DFT results

According to DFT-r2SCAN, the (0001) surface of Ba3(BO3)2 in R-3c (ending in BO3 over 3 Ba) has an offset of occupied surface levels above the VB edge of 0.29 eV and a direction-averaged surface stress (tensile positive) of 0.0 N/m.
At the r²SCAN+rVV10 with HSE06 band edges level, the Ho_Cd defect in stannite CdCu2SnTe4 (in the growth regime where the defect forms most readily) shows a formation energy with the Fermi level at midgap of 1.50 eV.
According to DFT-r2SCAN, the (0001) BaSn2 surface in P-3m1 (terminated by a half-occupied layer of Ba over Sn) has a direction-averaged surface stress (tensile positive) of 0.2 N/m.
At the r²SCAN with HSE06 band edges level, the C_O defect in silicon dioxide (SiO2) in I-42d shows a double acceptor level (-1/-2) above E_v of 7.69 eV and a double acceptor level (-1/-2) below E_c of 0.02 eV.
At the DFT-r2SCAN level, the (100) CoSiZr surface in Pnma (terminated by 2 Zr over Co and, on the other side, terminated by Co over Si) shows a mean surface excess energy per unit area of 2.42 J m-2 and an average isotropic surface stress (positive = tensile) of 2.1 N/m.
According to DFT-r2SCAN, hexagonal YGaO3 in P63cm has a calculated smallest direct band-gap energy E_g,dir of 3.68 eV.
According to r²SCAN with HSE06 band edges, the O_i defect in strontium metaniobate (SrNb2O6) in P21/c (in the growth regime where the defect forms most readily) (remark: further charges may be stable) has a formation energy with the Fermi level at midgap of 2.24 eV.
According to DFT-r2SCAN, a H_i-Mg_Al pair in theta-aluminum oxide in C2/m has a transition level (0/-2) above E_v of 4.09 eV.
According to DFT-r2SCAN, a small hole polaron in Aurivillius-phase SBT in Cmc21 has an energy gain of the trapped state over the delocalized state of 0.62 eV, an energy level above the valence band maximum of 1.78 eV and a lattice distortion energy of 1.16 eV.
According to r²SCAN+rVV10 with HSE06 band edges, the Co_Ca defect in AsBi2Ca6P in P21/c (on the 4e position, fractional coordinates 0.14, 0.04, 0.25) has a zero-phonon line for hole capture in charge state -1 of 1.04 eV, a lattice relaxation energy for hole capture by the -1 charge state of 0.26 eV, an avg. phonon energy (h⁺ capture at q = -1) of 22 meV, a lower bound on the Huang–Rhys factor S for hole capture in charge state -1 of 11.9, a classical barrier height E_b for nonradiative h⁺ capture at q = -1 of 0.59 eV and an emission peak energy for radiative hole capture in charge state -1 of 0.78 eV.
According to DFT-r2SCAN, the (101) surface of LaZnSbO in P4/nmm (ending in Sb over ZnO, from the bulk band edges) has an electron affinity χ of 4.05 eV.
According to PBE0, a C_O-Al_In pair in bixbyite indium(III) oxide (remark: Al_In–C_O(+6) may not be converged) has a transition level (+6/+4) above E_v of 1.91 eV.